Formula	Symmetry	Theory	r2SCAN band gap without spin-orbit coupling [eV]
monoclinic BaMgB₂O₅	C2	r2SCAN	5.03
triclinic CaAl₂Si₆O₁₆	P1	r2SCAN	5.26
Li3Ag3P2S8	P1	r2SCAN	2.56
tetragonal LuSb₂O₄Cl	P4/mmm	r2SCAN	1.31
orthorhombic AgBi₂CuSe₄	Pmn2₁	r2SCAN	0.68
monoclinic SrBeGe₂O₆	C2/c	r2SCAN	3.87
orthorhombic C₅H₄O₂	Pna2₁	r2SCAN	3.20
monoclinic LiCeAgSe₃	P2₁/m	r2SCAN	0.24